Relaxed structures from a DFT study of interstitial H near the interface of HfO2 on In-terminated InP(001)

They can include metastable forms and reference structures, such as a clean host or a free molecule. Learned potentials proposed many of the starting structures, and made any amorphous part.

A periodic cell (H3Hf40In48O91P40, charge -1), relaxed in r2SCAN:
222
Lattice="11.8136 0 0 0 11.8136 0 -0.8021 0.7051 27.9106" pbc="T T T"
O 1.489 1.53 0.132
In 11.646 8.823 0.219
In 5.1 8.977 0.161
In 8.949 5.507 0.391
In 10.661 3.343 0.497
In 8.37 0.027 0.663
In 2.731 0.028 1.107
P 3.63 7.349 1.539
P 6.84 4.572 1.629
P 9.913 7.564 1.652
P 6.677 10.336 1.802
P 4.264 1.827 1.888
P 0.79 4.364 1.984
P 0.98 10.328 1.989
P 9.766 1.53 2.098
In 5.276 6.082 3.016
In 8.349 8.967 3.17
In 2.571 3.138 3.309
In 8.23 3.131 3.309
In 11.319 6.117 3.295
In 2.564 8.819 3.307
In 5.478 0.108 3.384
In 11.345 11.897 3.411
P 6.868 7.44 4.615
P 9.805 4.595 4.736
P 1.078 1.604 4.759
P 4.009 4.645 4.757
P 1.006 7.5 4.829
P 3.94 10.434 4.788
P 9.824 10.383 4.767
P 6.91 1.604 4.865
In 5.425 3.134 6.242
In 11.348 3.104 6.158
In 8.335 6.053 6.2
In 5.494 8.954 6.17
In 8.449 11.93 6.245
In 2.514 6.044 6.256
In 11.341 8.988 6.256
In 2.493 11.931 6.262
P 3.967 1.641 7.706
P 9.942 1.594 7.705
P 1.01 4.564 7.676
P 6.915 4.577 7.745
P 4.007 7.531 7.719
P 9.86 7.495 7.691
P 6.977 10.421 7.682
P 1.01 10.471 7.739
In 8.452 3.086 9.14
In 11.383 6.065 9.149
In 5.51 11.961 9.069
In 2.501 3.138 9.158
In 5.46 6.068 9.227
In 2.518 9.004 9.183
In 8.46 8.983 9.195
In 11.397 11.955 9.242
P 6.983 1.572 10.594
P 9.938 4.564 10.604
P 4.047 10.525 10.565
P 1.069 1.683 10.672
P 3.916 4.629 10.698
P 1.032 7.534 10.666
P 6.997 7.514 10.684
P 9.986 10.387 10.714
In 5.459 3.07 11.978
In 5.521 9.082 12.041
In 2.622 12.024 12.03
In -0.33 3.247 12.134
In 8.515 6.012 12.121
In 8.468 11.889 12.066
In 2.444 6.122 12.245
In 11.418 8.902 12.31
P 9.942 1.671 13.417
P 6.935 4.506 13.44
P 1.275 10.511 13.517
P 4.097 1.631 13.613
P 4.046 7.702 13.562
P 6.981 10.482 13.593
P 9.949 7.324 13.74
P 0.895 4.753 13.8
In 11.338 11.884 14.673
In 8.296 2.923 14.842
In 2.79 3.436 14.764
In 5.613 6.154 14.787
In 8.398 8.905 14.988
In 2.953 9.398 15.106
In 5.752 12.138 15.081
O 10.171 10.205 15.164
O 3.987 5.063 15.566
O 9.519 4.321 15.846
In 11.061 6.012 15.755
O 7.253 1.48 15.917
O 7.096 7.197 15.862
O 4.493 10.612 16.027
H 2.155 8.987 16.572
O -0.332 7.957 16.69
O -0.15 11.828 16.73
O 2.545 3.1 16.824
Hf 10.753 9.866 17.031
O 1.033 5.675 17.114
O 8.661 9.041 17.147
Hf 3.218 5.139 17.433
O 5.119 1.164 17.561
O 7.069 3.636 17.652
Hf 8.998 4.088 17.755
O 3.077 7.148 17.823
Hf 7.26 7.41 17.849
O 6.873 11.245 17.784
O 9.164 2.044 17.881
O -0.021 2.846 17.921
O 10.325 5.764 17.866
Hf 4.892 10.873 17.947
Hf 7.16 1.533 18.13
Hf 3.463 2.036 18.23
Hf 1.051 7.575 18.188
O 4.479 3.864 18.325
O 5.524 6.313 18.301
O 5.903 8.811 18.289
O 0.622 9.561 18.341
O 9.81 11.132 18.311
Hf 10.982 1.088 18.357
O 2.993 11.805 18.408
Hf 0.15 4.574 18.769
O 7.915 5.618 18.905
Hf 8.164 10.189 19.031
O 2.126 4.876 19.192
Hf 6.059 4.595 19.431
Hf 4.326 7.673 19.403
O 8.574 7.992 19.393
O 4.043 9.788 19.51
O 9.998 4.176 19.577
O 0.52 11.921 19.587
Hf 1.93 10.456 19.658
O 6.374 2.622 19.812
O -0.134 6.846 19.826
O 2.21 8.196 19.924
O 7.793 12.302 19.875
Hf 9.602 6.343 19.981
O 3.166 2.495 20.138
O 10.462 1.501 20.488
O 4.27 5.647 20.472
O 6.875 9.843 20.636
O 9.554 10.153 20.609
O 5.087 12.14 20.636
O 0.396 4.069 20.749
Hf 2.4 4.326 21.149
Hf 11.032 11.476 21.232
O 0.634 9.914 21.319
Hf 6.86 1.458 21.394
Hf 10.318 3.301 21.433
O 4.912 8.032 21.367
Hf 5.046 10.248 21.387
O 6.597 5.048 21.461
O 2.918 11.105 21.47
Hf 3.487 1.284 21.749
O 9.416 5.262 21.711
Hf 1.1 7.792 21.694
O 8.329 2.79 22.033
Hf 8.279 9.946 22.148
O 2.078 2.704 22.297
O 1.965 6.005 22.32
Hf 5.121 6.17 22.326
O 5.105 2.153 22.509
O 8.264 8.033 22.536
O 6.844 11.508 22.582
O 0.509 12.264 22.595
O -0.429 7.803 22.847
O 9.78 11.212 22.834
O 4.022 4.581 23.041
O 2.372 8.752 22.977
O -0.485 3.397 23.175
Hf 7.972 4.685 23.169
Hf 1.718 10.7 23.243
O 4.78 10.255 23.372
O 2.823 0.757 23.711
Hf 0.891 2.036 23.896
O 6.613 6.076 23.862
O 4.11 6.847 24.133
O 9.239 6.031 24.287
O 8.08 9.931 24.308
O 0.049 10.061 24.333
Hf 4.693 3.041 24.422
O 6.65 3.363 24.37
Hf 2.418 5.628 24.425
O 0.428 5.988 24.549
Hf 8.125 7.785 24.513
O 9.075 3.556 24.568
Hf 6.354 11.072 24.6
O 10.915 0.919 24.736
O 2.415 3.57 24.669
O 6.085 8.427 24.699
Hf 3.946 8.882 24.721
Hf -0.093 8.091 24.811
Hf 9.947 10.879 24.82
O 5.279 1.008 24.904
Hf 10.721 4.699 24.926
O 2.601 10.383 25.065
O 8.071 12.229 25.151
O 2.079 7.737 25.319
O 9.873 8.663 25.322
Hf 7.936 2.3 25.643
O 0.116 3.135 25.644
Hf 5.586 6.606 25.746
O 1.526 1.159 25.841
Hf 3.481 12.092 25.791
O 4.901 4.686 25.918
O 4.972 10.506 26.041
H 2.186 7.768 26.279
O 7.423 6.879 26.427
O 3.793 2.37 26.468
Hf -0.555 1.29 26.642
O 4.366 7.954 26.622
Hf 1.907 3.21 26.675
O 2.092 5.219 26.671
O 10.827 5.244 26.826
O 10.64 11.158 26.804
O 9.567 2.335 26.935
O 0.107 8.114 27.017
O 6.748 2.337 27.292
H 8.324 11.323 27.604
O 3.134 11.47 27.7
In 5.11 3.541 27.84
In 0.674 6.296 27.846

A periodic cell (H3Hf40In48O91P40, charge +1), relaxed in r2SCAN:
222
Lattice="11.8136 0 0 0 11.8136 0 -0.8021 0.7051 27.9106" pbc="T T T"
O 1.313 1.634 0.222
In 9.132 5.606 0.174
In 5.274 9.295 0.247
H 9.603 10.482 0.243
In 11.673 8.84 0.252
In 8.768 0.177 0.604
In 11.548 3.157 0.781
In 2.711 0.148 1.15
P 7.159 4.521 1.503
P 10.04 7.497 1.637
P 4.015 7.569 1.617
P 1.337 4.883 1.653
P 6.933 10.569 1.742
P 4.299 1.933 1.836
P 1.032 10.374 1.993
P 10.016 1.718 2.139
In 5.639 6.083 2.995
In 8.467 9.024 3.097
In 2.645 3.365 3.23
In 11.553 6.101 3.223
In 5.597 0.223 3.32
In 2.651 8.932 3.335
In 8.425 3.228 3.361
In 11.491 0.16 3.478
P 7.045 7.527 4.605
P 1.252 1.732 4.706
P 4.205 4.73 4.681
P 10.013 4.677 4.726
P 9.934 10.425 4.717
P 4.09 10.526 4.738
P 7.043 1.675 4.815
P 1.138 7.538 4.798
In 2.635 0.21 6.228
In 11.493 3.144 6.173
In 5.558 3.194 6.218
In 2.68 6.101 6.221
In 8.513 6.123 6.193
In 5.603 9.014 6.153
In 11.463 9.04 6.228
In 8.546 11.962 6.219
P 1.156 4.626 7.644
P 10.046 1.627 7.664
P 4.098 1.707 7.683
P 7.051 4.64 7.698
P 4.123 7.592 7.697
P 9.994 7.565 7.685
P 1.13 10.543 7.679
P 7.079 10.467 7.663
In 8.548 3.114 9.115
In 2.601 3.175 9.15
In 11.496 6.096 9.136
In 5.6 11.995 9.065
In 5.566 6.101 9.201
In 8.551 9.02 9.192
In 2.599 9.052 9.157
In 11.487 11.98 9.218
P 4.118 10.562 10.549
P 7.074 1.606 10.574
P 1.145 1.716 10.644
P 10.026 4.593 10.575
P 1.116 7.579 10.648
P 4.01 4.669 10.672
P 7.08 7.545 10.667
P 10.07 10.422 10.702
In 5.524 3.085 11.958
In 5.571 9.091 12.024
In 2.668 12.042 12.022
In -0.269 3.259 12.126
In 8.569 6.009 12.104
In 8.534 11.907 12.06
In 2.505 6.138 12.224
In -0.343 8.909 12.307
P 9.995 1.685 13.426
P 6.984 4.511 13.437
P 4.092 7.715 13.548
P 1.309 10.531 13.512
P 4.149 1.649 13.589
P 7.03 10.488 13.574
P 9.98 7.325 13.735
P 0.944 4.776 13.782
In 2.823 3.435 14.747
In 11.355 11.864 14.688
In 8.312 2.896 14.842
In 5.614 6.13 14.777
In 8.395 8.878 14.985
In 2.962 9.388 15.097
In 5.767 12.113 15.057
O 10.167 10.191 15.17
O 3.991 5.068 15.604
In 11.028 5.995 15.766
O 7.221 1.49 15.94
O 9.497 4.314 15.884
O 7.085 7.165 15.879
O 4.481 10.627 16.022
H 2.154 8.956 16.555
O -0.387 7.935 16.718
O 2.517 3.079 16.807
O -0.199 11.815 16.756
Hf 10.699 9.85 17.044
O 0.967 5.645 17.141
O 8.616 9.037 17.155
Hf 3.142 5.111 17.436
O 5.066 1.154 17.619
O 7.002 3.616 17.706
Hf 8.938 4.083 17.781
O 6.826 11.236 17.791
O 9.112 2.039 17.908
O 10.274 5.758 17.924
O 3.006 7.116 17.86
Hf 7.193 7.394 17.859
O -0.039 2.815 17.954
Hf 4.846 10.856 17.951
Hf 7.11 1.513 18.146
Hf 3.395 2.015 18.241
Hf 0.982 7.551 18.216
O 5.828 8.802 18.267
O 0.57 9.542 18.349
O 9.754 11.117 18.336
Hf 10.928 1.071 18.365
O 4.403 3.849 18.361
O 5.471 6.307 18.367
O 2.927 11.778 18.407
Hf 0.083 4.541 18.798
O 7.854 5.599 18.925
Hf 8.103 10.163 19.027
O 2.054 4.834 19.217
Hf 6 4.557 19.432
Hf 4.255 7.67 19.422
O 8.506 7.974 19.398
O 3.997 9.781 19.541
O 9.936 4.144 19.602
Hf 1.869 10.445 19.646
O 0.447 11.898 19.616
O 6.303 2.579 19.855
O -0.195 6.854 19.887
O 2.145 8.196 19.948
O 7.726 12.258 19.913
Hf 9.529 6.326 19.996
O 3.084 2.463 20.167
O 10.382 1.486 20.508
O 4.149 5.627 20.514
O 6.787 9.807 20.631
O 9.492 10.107 20.619
O 5.003 12.108 20.681
O 0.323 4.033 20.791
Hf 2.321 4.283 21.168
Hf 10.93 11.469 21.232
Hf 6.768 1.396 21.401
O 4.843 8.009 21.405
O 0.548 9.899 21.362
Hf 4.961 10.22 21.446
Hf 10.242 3.28 21.465
O 6.503 5 21.479
O 2.821 11.095 21.462
O 9.313 5.219 21.724
Hf 0.988 7.772 21.691
Hf 3.391 1.251 21.768
O 8.239 2.737 22.053
Hf 8.197 9.879 22.125
O 1.998 2.655 22.348
Hf 5.023 6.131 22.316
O 1.813 5.97 22.361
O 8.199 7.961 22.502
O 5.008 2.092 22.55
O 6.67 11.359 22.62
O 0.419 12.259 22.598
O 9.666 11.202 22.844
O -0.485 7.72 22.909
O 2.298 8.751 22.98
O 3.921 4.53 23.072
Hf 7.874 4.621 23.147
O -0.609 3.368 23.244
Hf 1.609 10.68 23.181
O 4.497 10.249 23.451
O 2.72 0.648 23.775
Hf 0.744 2.054 23.917
O 6.528 6.069 23.862
O 4.033 6.778 24.125
O 6.562 3.303 24.326
O 9.099 5.953 24.315
O 8.032 9.833 24.277
O -0.031 10.005 24.315
Hf 4.627 3.032 24.401
Hf 2.209 5.653 24.401
Hf 8.04 7.738 24.481
O 8.962 3.435 24.583
Hf 6.236 10.878 24.617
O 10.845 0.902 24.746
O 2.183 3.577 24.693
O 5.95 8.49 24.722
Hf 3.755 8.746 24.735
O 0.168 5.881 24.805
Hf 9.882 10.796 24.812
Hf -0.151 7.993 24.873
O 5.254 0.936 24.952
Hf 10.408 4.655 25.204
O 1.953 7.597 25.247
O 2.337 10.327 25.266
O 7.945 12.018 25.269
O 9.793 8.559 25.386
Hf 7.796 2.14 25.594
Hf 5.497 6.527 25.715
H 1.561 10.087 25.796
Hf 3.437 12.169 25.801
O 1.436 1.217 25.924
O -0.076 3.222 25.856
O 4.97 4.613 25.973
O 4.782 10.45 26.076
O 3.719 2.38 26.394
O 7.335 6.908 26.386
Hf -0.631 1.211 26.649
O 4.17 7.764 26.617
Hf 1.841 3.275 26.686
O 2.221 5.234 26.669
O 10.693 11.072 26.742
O 9.383 2.007 26.937
O 0.29 8.347 27.014
O 9.799 5.057 27.14
O 6.734 2.263 27.294
In 2.008 7.177 27.5
O 3.109 11.597 27.733
In 5.139 3.485 27.842

A periodic cell (H3Hf40In48O91P40, charge +1), relaxed in r2SCAN:
222
Lattice="11.8136 0 0 0 11.8136 0 -0.8021 0.7051 27.9106" pbc="T T T"
In 9.127 5.553 0.146
O 1.317 1.618 0.214
In 5.29 9.334 0.275
In 11.45 9.075 0.423
In 8.851 0.25 0.637
In 11.605 3.196 0.749
H 9.876 10.513 0.659
In 2.722 0.165 1.152
P 7.153 4.511 1.497
P 1.381 4.923 1.639
P 4.056 7.593 1.64
P 10.02 7.432 1.655
P 7.017 10.588 1.696
P 4.319 1.941 1.829
P 1.067 10.421 2.073
P 10.084 1.798 2.165
In 5.681 6.097 3.002
In 8.495 9.023 3.103
In 2.689 3.391 3.223
In 11.588 6.109 3.233
In 5.655 0.241 3.284
In 8.439 3.265 3.365
In 2.686 8.938 3.358
In 11.522 0.216 3.517
P 7.068 7.548 4.618
P 1.291 1.783 4.725
P 10.038 4.699 4.737
P 4.235 4.753 4.686
P 9.956 10.448 4.712
P 4.142 10.552 4.72
P 7.074 1.69 4.808
P 1.161 7.551 4.808
In 2.677 0.233 6.218
In 8.564 0.159 6.222
In 5.584 3.205 6.215
In 11.513 3.169 6.191
In 2.702 6.112 6.231
In 8.541 6.147 6.203
In 5.624 9.033 6.162
In 11.482 9.064 6.228
P 10.066 1.639 7.665
P 4.127 1.724 7.686
P 1.175 4.647 7.658
P 7.074 4.654 7.695
P 4.143 7.608 7.699
P 10.019 7.589 7.691
P 7.099 10.482 7.671
P 1.161 10.566 7.666
In 8.564 3.123 9.116
In 11.512 6.116 9.148
In 5.619 12.006 9.074
In 2.619 3.184 9.153
In 5.585 6.11 9.2
In 8.568 9.033 9.201
In 2.613 9.067 9.157
In 11.508 11.989 9.216
P 7.093 1.617 10.579
P 1.16 1.725 10.641
P 10.038 4.605 10.574
P 4.132 10.572 10.551
P 4.027 4.679 10.671
P 1.131 7.598 10.654
P 7.095 7.554 10.667
P 10.088 10.435 10.705
In 5.535 3.091 11.959
In 5.582 9.096 12.027
In 2.677 12.048 12.024
In -0.259 3.265 12.123
In 8.575 6.013 12.107
In 8.546 11.912 12.068
In 2.516 6.144 12.223
In -0.334 8.919 12.316
P 10.007 1.692 13.428
P 6.991 4.515 13.439
P 4.102 7.718 13.546
P 1.314 10.544 13.516
P 4.159 1.652 13.586
P 7.035 10.495 13.579
P 9.982 7.332 13.737
P 0.95 4.786 13.774
In 2.824 3.436 14.734
In 11.36 11.872 14.7
In 8.311 2.89 14.84
In 5.613 6.127 14.783
In 8.395 8.881 14.992
In 2.961 9.383 15.093
In 5.759 12.109 15.071
O 10.17 10.196 15.172
O 3.985 5.069 15.601
In 11.004 5.994 15.77
O 7.221 1.486 15.938
O 9.488 4.309 15.885
O 7.087 7.161 15.881
O 4.467 10.624 16.027
H 2.129 8.923 16.529
O -0.408 7.933 16.721
O 2.502 3.075 16.791
O -0.2 11.819 16.766
Hf 10.698 9.856 17.047
O 0.942 5.64 17.132
O 8.61 9.04 17.156
Hf 3.119 5.1 17.427
O 5.053 1.151 17.609
O 6.982 3.611 17.703
Hf 8.915 4.08 17.781
O 2.99 7.106 17.85
O 6.813 11.231 17.788
O 9.101 2.038 17.914
O 10.245 5.755 17.923
Hf 7.18 7.388 17.862
O -0.043 2.811 17.963
Hf 4.831 10.853 17.959
Hf 7.098 1.508 18.145
Hf 3.377 2.009 18.23
Hf 0.968 7.544 18.205
O 5.812 8.795 18.261
O 0.576 9.539 18.341
O 9.748 11.118 18.336
Hf 10.919 1.073 18.379
O 4.382 3.845 18.353
O 5.46 6.299 18.365
O 2.917 11.777 18.42
Hf 0.058 4.543 18.798
O 7.832 5.591 18.937
Hf 8.097 10.162 19.021
O 2.029 4.833 19.21
Hf 5.974 4.546 19.438
Hf 4.242 7.659 19.411
O 8.491 7.967 19.395
O 3.975 9.767 19.535
O 9.914 4.134 19.598
O 0.444 11.896 19.626
Hf 1.857 10.434 19.661
O 6.289 2.567 19.852
O -0.213 6.847 19.872
O 2.133 8.174 19.946
O 7.715 12.248 19.908
Hf 9.502 6.319 20.004
O 3.065 2.461 20.152
O 10.378 1.479 20.516
O 4.126 5.614 20.508
O 6.782 9.795 20.622
O 9.492 10.094 20.615
O 4.987 12.089 20.67
O 0.291 4.047 20.794
Hf 2.296 4.282 21.161
Hf 10.931 11.454 21.244
O 0.532 9.876 21.34
Hf 6.747 1.37 21.398
O 4.82 7.995 21.39
Hf 4.956 10.198 21.445
Hf 10.216 3.276 21.462
O 6.46 4.975 21.486
O 2.817 11.055 21.498
Hf 3.36 1.233 21.746
O 9.266 5.194 21.716
Hf 0.97 7.768 21.657
O 8.216 2.714 22.059
Hf 8.191 9.862 22.112
O 1.952 2.652 22.315
Hf 4.98 6.125 22.322
O 1.79 5.97 22.356
O 4.976 2.074 22.529
O 8.175 7.939 22.488
O 6.67 11.342 22.623
O 0.417 12.241 22.618
O -0.557 7.69 22.844
O 9.624 11.235 22.824
O 2.199 8.697 23.035
O 3.881 4.522 23.075
Hf 7.822 4.58 23.145
O -0.654 3.38 23.263
Hf 1.614 10.667 23.253
O 4.541 10.157 23.434
O 2.732 0.726 23.754
O 6.488 6.055 23.848
Hf 0.73 2.046 23.898
O 3.983 6.8 24.128
O 6.504 3.261 24.315
O 9.059 5.902 24.279
O 8.062 9.797 24.265
O -0.105 10.001 24.252
Hf 4.564 2.976 24.382
Hf 2.192 5.648 24.402
Hf 8.033 7.703 24.47
O 8.902 3.396 24.626
Hf 6.231 10.804 24.62
O 10.799 0.915 24.73
O 2.141 3.577 24.672
Hf -0.167 7.998 24.739
O 0.145 5.877 24.762
O 5.98 8.484 24.78
Hf 3.679 8.787 24.809
Hf 9.864 10.81 24.786
O 5.245 0.87 24.954
Hf 10.393 4.624 25.144
O 2.38 10.343 25.158
O 7.919 11.953 25.317
O 1.879 7.581 25.353
O 9.816 8.456 25.383
Hf 7.715 2.088 25.583
Hf 5.475 6.523 25.693
Hf 3.391 12.069 25.763
O 1.401 1.206 25.888
O -0.112 3.213 25.874
O 4.934 4.608 25.952
O 4.777 10.397 26.102
O 3.694 2.356 26.359
O 7.327 6.844 26.37
Hf -0.648 1.208 26.627
O 4.145 7.724 26.643
Hf 1.836 3.239 26.662
O 2.207 5.2 26.673
O 10.675 11.071 26.706
H 0.91 9.387 26.835
O 9.322 1.91 26.957
O 9.82 5.044 27.116
O 0.373 8.651 27.18
O 6.72 2.274 27.309
In 2.094 7.13 27.535
O 3.1 11.599 27.742
In 5.107 3.485 27.802

A periodic cell (H3Hf40In48O91P40, charge -1), relaxed in r2SCAN:
222
Lattice="11.8136 0 0 0 11.8136 0 -0.8021 0.7051 27.9106" pbc="T T T"
O 1.282 1.734 0.203
In 9.144 5.589 0.153
In 5.305 9.185 0.171
In 11.652 8.956 0.314
In 8.895 0.201 0.651
In 11.55 3.157 0.737
H 9.935 10.555 0.865
In 2.544 11.757 0.964
P 7.139 4.503 1.482
P 4.002 7.548 1.632
P 10.042 7.465 1.64
P 6.985 10.519 1.63
P 4.172 1.799 1.705
P 1.319 4.877 1.685
P 10.047 1.791 2.204
P 1.012 10.26 2.23
In 5.63 6.054 2.973
In 8.478 9.004 3.049
In 5.571 0.181 3.158
In 2.662 3.288 3.161
In 11.538 6.093 3.23
In 8.39 3.248 3.365
In 2.698 8.855 3.427
In 11.47 0.161 3.516
P 7.039 7.518 4.588
P 6.995 1.627 4.745
P 1.254 1.73 4.724
P 4.19 4.679 4.654
P 9.995 4.675 4.749
P 9.896 10.408 4.728
P 4.14 10.52 4.731
P 1.132 7.476 4.853
In 5.617 8.997 6.147
In 2.653 0.194 6.2
In 11.482 3.132 6.167
In 5.554 3.156 6.178
In 2.681 6.03 6.226
In 8.498 6.13 6.189
In 11.455 9.032 6.212
In 8.498 11.951 6.188
P 10.018 1.607 7.648
P 4.1 1.692 7.682
P 1.142 4.594 7.669
P 7.037 4.617 7.679
P 4.12 7.565 7.683
P 9.987 7.564 7.691
P 1.135 10.534 7.664
P 7.07 10.455 7.677
In 8.538 3.104 9.1
In 11.488 6.091 9.133
In 2.597 9.033 9.137
In 5.593 11.984 9.068
In 2.6 3.149 9.152
In 5.563 6.082 9.187
In 8.549 9.017 9.196
In 11.477 11.968 9.192
P 4.11 10.546 10.545
P 7.068 1.601 10.576
P 1.133 1.697 10.637
P 10.013 4.586 10.569
P 1.112 7.574 10.646
P 4.007 4.657 10.668
P 7.073 7.534 10.661
P 10.067 10.422 10.704
In 5.518 3.079 11.962
In 5.57 9.083 12.024
In 2.664 12.033 12.015
In -0.271 3.255 12.113
In 8.562 6.006 12.102
In 8.529 11.906 12.064
In 2.503 6.129 12.219
In -0.345 8.911 12.306
P 9.992 1.69 13.42
P 6.974 4.514 13.435
P 4.088 7.71 13.546
P 1.305 10.533 13.506
P 4.139 1.644 13.589
P 7.019 10.491 13.577
P 9.977 7.326 13.729
P 0.937 4.774 13.769
In 2.813 3.437 14.746
In 11.359 11.878 14.686
In 8.31 2.906 14.84
In 5.607 6.129 14.791
In 8.399 8.886 14.985
In 2.956 9.386 15.094
In 5.752 12.114 15.081
O 10.18 10.195 15.152
O 3.973 5.073 15.593
In 11.005 6.012 15.783
O 7.223 1.494 15.916
O 9.488 4.324 15.871
O 7.087 7.17 15.868
O 4.46 10.629 16.02
H 2.119 8.959 16.529
O -0.396 7.948 16.715
O -0.181 11.831 16.745
O 2.496 3.089 16.799
Hf 10.714 9.872 17.035
O 0.946 5.653 17.126
O 8.614 9.047 17.135
Hf 3.123 5.124 17.436
O 5.052 1.171 17.578
O 6.987 3.638 17.668
Hf 8.916 4.103 17.774
O 2.985 7.131 17.835
O 6.808 11.251 17.755
O 9.102 2.062 17.891
O 10.247 5.772 17.901
Hf 7.179 7.406 17.857
O -0.05 2.834 17.951
Hf 4.828 10.872 17.956
Hf 7.097 1.533 18.13
Hf 3.382 2.023 18.233
Hf 0.965 7.553 18.231
O 5.815 8.814 18.246
O 4.384 3.863 18.346
O 5.454 6.315 18.335
O 0.576 9.547 18.337
O 9.736 11.15 18.276
Hf 10.92 1.091 18.37
O 2.92 11.793 18.408
Hf 0.061 4.563 18.798
O 7.83 5.611 18.933
Hf 8.1 10.19 18.995
O 2.032 4.884 19.212
Hf 5.973 4.578 19.443
Hf 4.238 7.672 19.412
O 8.489 7.989 19.377
O 3.971 9.779 19.515
O 9.917 4.166 19.59
O 0.443 11.903 19.592
Hf 1.86 10.443 19.671
O 6.3 2.6 19.821
O -0.233 6.857 19.874
O 2.132 8.184 19.945
O 7.717 12.279 19.868
Hf 9.499 6.341 20.017
O 3.063 2.489 20.142
O 10.391 1.505 20.485
O 4.155 5.639 20.491
O 6.794 9.821 20.589
O 9.506 10.136 20.565
O 4.992 12.119 20.621
O 0.306 4.062 20.781
Hf 2.313 4.32 21.175
Hf 10.95 11.488 21.247
O 0.537 9.904 21.336
Hf 6.758 1.407 21.386
O 4.845 8.016 21.367
Hf 4.97 10.231 21.412
Hf 10.232 3.298 21.46
O 6.486 4.998 21.472
O 2.831 11.089 21.476
Hf 3.38 1.266 21.749
O 9.289 5.215 21.716
Hf 0.98 7.801 21.729
O 8.234 2.734 22.036
Hf 8.212 9.897 22.077
O 1.984 2.694 22.314
Hf 5.012 6.147 22.331
O 1.818 5.988 22.368
O 8.235 7.967 22.445
O 5.014 2.105 22.503
O 6.698 11.403 22.558
O 0.442 12.284 22.587
O 9.639 11.254 22.792
O 3.935 4.538 23.038
O -0.472 7.727 22.95
O 2.277 8.757 22.998
O -0.629 3.405 23.235
Hf 7.849 4.592 23.168
Hf 1.626 10.704 23.259
O 4.608 10.184 23.387
O 2.751 0.75 23.718
O 6.515 6.059 23.837
Hf 0.758 2.084 23.908
O 4.018 6.814 24.137
O 8.032 9.841 24.203
O 6.557 3.279 24.34
O 9.073 5.919 24.279
O -0.063 10.034 24.296
Hf 4.61 3.027 24.393
Hf 2.205 5.702 24.439
Hf 8.047 7.736 24.434
O 8.961 3.413 24.604
Hf 6.251 10.888 24.57
O 10.891 0.861 24.736
O 2.177 3.646 24.669
O 6.008 8.459 24.721
O 0.17 5.931 24.822
Hf 3.731 8.826 24.787
Hf 9.858 10.8 24.785
O 5.24 0.916 24.906
Hf -0.12 8.073 24.933
O 2.454 10.395 25.115
Hf 10.431 4.657 25.16
O 7.934 12.022 25.247
O 1.964 7.631 25.347
O 9.774 8.548 25.329
Hf 7.813 2.13 25.636
Hf 5.5 6.574 25.712
O 1.481 1.304 25.829
O -0.088 3.209 25.818
Hf 3.434 12.106 25.764
O 4.959 4.645 25.946
O 4.851 10.423 26.028
O 3.733 2.404 26.341
O 7.362 6.878 26.363
Hf -0.558 1.133 26.645
Hf 1.841 3.271 26.669
O 2.202 5.248 26.693
O 4.238 7.845 26.662
O 10.389 11.054 26.732
O 9.385 1.916 26.996
O 9.798 5.035 27.108
O 0.142 8.291 27.092
O 6.747 2.273 27.327
H 0.662 11.75 27.52
In 1.88 7.165 27.566
O 3.268 11.587 27.725
In 5.103 3.461 27.803
